Simulation summary

## PbSnTe2 in R-3m, rhombohedral
r²SCAN+rVV10 results
density: 7.32 g/cm³
energy above competing phases: 5 meV/atom
cohesive energy: 3.28 eV/atom

## CoCuBeSi in F-43m, cubic
r²SCAN results
density: 6.57 g/cm³
energy above competing phases: 145 meV/atom
cohesive energy: 4.43 eV/atom
states at Fermi level: 0.40 per eV per atom

## Sr3BeO4 in R-3c, rhombohedral
r²SCAN+rVV10 results
density: 4.85 g/cm³
energy above competing phases: 3 meV/atom
cohesive energy: 5.68 eV/atom

## KBa2HfTaO7 in P4/mmm
r²SCAN results
density: 7.10 g/cm³
energy above competing phases: 25 meV/atom
cohesive energy: 6.50 eV/atom

## Be15Al2Si15P32 in P-4, tetragonal
LAK results
density: 2.42 g/cm³
energy above competing phases: 14 meV/atom

## KSrHfTaN4 in P2/m
r²SCAN results
density: 7.99 g/cm³
energy above competing phases: 88 meV/atom
cohesive energy: 5.82 eV/atom

## YCoC in P4_2/mmc, tetragonal
r²SCAN results
density: 5.80 g/cm³
energy above competing phases: -42 meV/atom
cohesive energy: 5.86 eV/atom
states at Fermi level: 0.33 per eV per atom

## Mg4CuZn4AlSi10P20 in I-4, tetragonal
r²SCAN results
density: 2.86 g/cm³
energy above competing phases: 23 meV/atom
cohesive energy: 3.80 eV/atom

## Sr7MnTaW7O32 in P1, triclinic
r²SCAN+U+rVV10 results
density: 6.58 g/cm³
energy above competing phases: 55 meV/atom

## Sc4Hf3O12 in P-1, triclinic
PBEsol results
density: 6.91 g/cm³
energy above competing phases: 18 meV/atom

## Ca6ZrO8 in Fmmm, orthorhombic
r²SCAN results
density: 3.60 g/cm³
energy above competing phases: 43 meV/atom
cohesive energy: 6.03 eV/atom

## AlZrTe in P4/nmm, tetragonal
r²SCAN+rVV10 results
density: 6.12 g/cm³
cohesive energy: 4.78 eV/atom
states at Fermi level: 0.442 per eV per atom

## Pd6PbTe in Fm-3m, cubic
r²SCAN results
density: 11.99 g/cm³
energy above competing phases: 67 meV/atom
cohesive energy: 3.94 eV/atom
states at Fermi level: 0.64 per eV per atom

## Ba3PtSe in P3m1, trigonal
r²SCAN+rVV10 results
density: 5.50 g/cm³
energy above competing phases: 89 meV/atom
cohesive energy: 4.37 eV/atom
states at Fermi level: 0.33 per eV per atom

## Pd4Sb in R-3m
r²SCAN results
density: 11.39 g/cm³
energy above competing phases: 52 meV/atom
cohesive energy: 4.10 eV/atom
states at Fermi level: 0.52 per eV per atom

## ThPt63 in Fm-3m, cubic
r²SCAN results
density: 20.95 g/cm³
energy above competing phases: 30 meV/atom
cohesive energy: 5.74 eV/atom
states at Fermi level: 1.61 per eV per atom

## NiGa16Sn7O40 in Pmm2, orthorhombic
PBEsol results
density: 5.84 g/cm³
energy above competing phases: 83 meV/atom

## V3W2Bi2 in I4/mmm, tetragonal
r²SCAN results
density: 11.64 g/cm³
energy above competing phases: 89 meV/atom
cohesive energy: 4.90 eV/atom
states at Fermi level: 0.49 per eV per atom

## NiPS3 in C2/m, monoclinic
r²SCAN+rVV10 results
density: 3.33 g/cm³
energy above competing phases: -63 meV/atom
cohesive energy: 3.97 eV/atom

## KLiPt3Zn2Ga3 in P4/nmm, tetragonal
r²SCAN+rVV10 results
density: 9.11 g/cm³
cohesive energy: 3.84 eV/atom
states at Fermi level: 0.323 per eV per atom

## Pb2AlTaO6 in Fm-3m, cubic
r²SCAN results
density: 9.88 g/cm³
cohesive energy: 5.85 eV/atom

## Cd7(BF4)2S6 in P1, no spin
r²SCAN+rVV10 results
density: 4.48 g/cm³
cohesive energy: 3.83 eV/atom

## HfIBr2 in Pmmn, orthorhombic
r²SCAN+rVV10 results
density: 5.81 g/cm³
cohesive energy: 4.09 eV/atom

## Li8Sr3Ca3Si4N12 in P2, monoclinic
r²SCAN results
density: 3.43 g/cm³
energy above competing phases: -1 meV/atom
cohesive energy: 4.46 eV/atom